[revTPSS] CuAu-ordered GaP0.5As0.5: hole effective mass m_h* harmonically averaged over directions = 0.157 m₀
[DFT (LDA)] rhombohedral In4PAs2Sb in No. 160, +2% isotropic strain within the (0001) plane: strain energy E_s = 7.905 meV/atom, avg. in-plane stress (+ = tension) = 2.145 GPa
[WC] NaLaTi2O6 in P4/mmm (remark: doubtful: it includes the strain energy of another functional's geometry): E_form = -3.22 eV atom⁻¹
[HSE06@PBE] alpha-Zr2N2S, +1.2% isotropic strain within the (11-20) plane: calculated lowest direct bandgap = 2.822 eV
[AM05] rhombohedral MnZrO3 in No. 148: net magnetic moment μ = 0.00 μB/atom
[EAM (force field)] monoclinic ordered W0.25Mo0.75 in No. 10, +1.5% isotropic strain within the (001) plane: mean atomic volume = 16.0 Å³ per atom
[DFT-PBEsol] TaVMoSi6 in P2, -2.4% biaxial strain in the (001) plane: electronic DOS in a window of about ±0.2 eV centered on the Fermi energy = 0.351 states/eV per atom
[DFT-r2SCAN] tetragonal Li2BaTa2O7 in No. 139, uniaxial strain ε = +0.75% along [110]: strain energy E_s = 0.502 meV/atom, σ (uniaxial, tension positive) = 1.927 GPa